Calculated properties

At the vdW-DF-C09 level, BaAl$_2$ZrO$_6$ [P2$_1$/c] (at 10 GPa) shows a CBM effective mass of 0.82 m0.
At the LDA level, Mg$_2$Zn$_4$SeTe$_5$ [P3m1] shows a CBM effective mass of 0.13 m0.
According to r2SCAN, CsK$_2$InBr$_4$ [I4/mmm] (at 4 GPa) has a CBM effective mass of 0.40 m0.
At the HSE06+D3 level, CAsF5N2OS2 [#14] (remark: doubtful) shows a CBM effective mass of 6.53 m0.
According to r2SCAN, Ba$_2$Bi$_2$O$_5$ [P2$_1$/c] (at 4.5 GPa) has a CBM effective mass of 0.55 m0.
According to BLYP, Bi$_2$ScS$_4$I [C2/m] (remark: doubtful) has a CBM effective mass of 0.90 m0.
According to PBEsol, Ag$_3$TiF$_7$ [R3m] has a CBM effective mass of 0.64 m0.
At the WC level, NaBaAgHfS$_4$ [I$\bar{4}$] shows a CBM effective mass of 1.03 m0.
At the HISS level, PbZrN$_2$ [R$\bar{3}$m] shows a CBM effective mass of 2.11 m0.
According to PBEsol+D3, nitrogen (N) [P6$_3$/mmc] has a CBM effective mass of 1.78 m0.
At the PBEsol level, Ca$_2$AgBiTe$_4$ [P2/m] (remark: doubtful) shows a CBM effective mass of 0.18 m0.
According to r2SCAN, ScInPbI6 [P312] has a CBM effective mass of 2.77 m0.
At the LDA level, C$_2$H$_4$N$_4$ [P2$_1$/c] (at 1 GPa) shows a CBM effective mass of 1.41 m0.
At the r2SCAN+rVV10 level, C$_4$H$_5$NO$_3$ [P2$_1$2$_1$2$_1$] (at 2 GPa) (remark: doubtful) shows a CBM effective mass of 5.71 m0.
According to MN15-L, Ca$_2$MgS$_3$ [P$\bar{3}$m1] has a CBM effective mass of 0.43 m0.
According to LDA, PZT 50/50 (Pb$_2$ZrTiO$_6$) [Pmm2] (under biaxial strain of +0.75% in the (001) plane) (remark: doubtful) has a CBM effective mass of 0.46 m0.
According to HSE06+D3(BJ), C$_2$H$_4$S$_2$ [Pna2$_1$] has a CBM effective mass of 2.28 m0.
At the vdW-DF-C09 level, AsF$_4$ [P1] shows a CBM effective mass of 1.48 m0.
At the HSE06+D3 level, COTe [R3m] (at 0.5 GPa) shows a CBM effective mass of 0.99 m0.
At the r2SCAN+D3(BJ) level, Ge$_2$S$_3$H$_2$ [R$\bar{3}$] (under biaxial strain of +0.75% in the (0001) plane) shows a CBM effective mass of 0.76 m0.
According to r2SCAN, SrCd$_2$Br$_6$ [C2/m] has a CBM effective mass of 0.37 m0.
According to r2SCAN, Ca$_5$P$_8$ [C2/m] ((001) in-plane biaxial strain of +2%, no out-of-plane cell relaxation) has a CBM effective mass of 0.52 m0.
At the HSE06+D3 level, HfTeHI [R3m] (+6.75% [1$\bar{1}$00]/[0001] shear strain) (remark: doubtful) shows a CBM effective mass of 0.48 m0.
According to rVV10, C$_{14}$H$_{14}$Cl$_2$N$_2$O$_4$Pt [C2/c] (at 1.5 GPa) has a CBM effective mass of 3.31 m0.
According to SCAN, LaInAl2O6 [R32] has a CBM effective mass of 0.37 m0.
According to PBEsol, KTlAu2I4 [I222] (-2.4% biaxial strain in the (010) plane) (remark: doubtful) has a CBM effective mass of 0.79 m0.
At the rVV10 level, SiBi4Se7 [P-3m1] (remark: doubtful: the gap is so narrow that the bands may be inverted) shows a CBM effective mass of 0.13 m0.
At the rVV10 level, AlNF [C2/m] (remark: doubtful) shows a CBM effective mass of 0.67 m0.
According to GLLB-SC, Al$_2$SSe$_2$ [I4$_1$md] (at 1 GPa) has a CBM effective mass of 0.43 m0.
According to r2SCAN, KIBr [Cm] (remark: doubtful) has a CBM effective mass of 0.65 m0.
According to r2SCAN, KRhGeS$_4$ [Imma] has a CBM effective mass of 0.86 m0.
At the SG4 level, POF [P2$_1$] (+2.4% axial strain in the [001] direction) shows a CBM effective mass of 1.41 m0.